Computed values

Within r2SCAN with HSE06 band edges, the a-Al₂O₃/IrTa interface (remark: a learned potential made the glass; doubtful) is found to have a φ_Bp of 4.279 eV. Within r2SCAN+rVV10, a germanium telluride (112̄0) (R3m)/BaMg₂As₂(101̄1) (P3̄m1) junction is found to have a work of separation of 0.58 J m-2, a minimum interfacial distance of 2.66 Å and an interfacial dipole of 1.25 eV. InP3 on ZnO(10-10) was studied in r²SCAN, where its interface energy E_int equals 1.03 J m-2. Within a dielectric-dependent hybrid with spin–orbit coupling, a β-Ga₂O₃/β-(Al₀.₇₅In₀.₂₅)₂O₃ heterostructure (substrate: β-Ga₂O₃(001)) (remark: this method failed a lab check: barrier for holes) is found to have a VBM of the first layer relative to the second layer of 0.254 eV.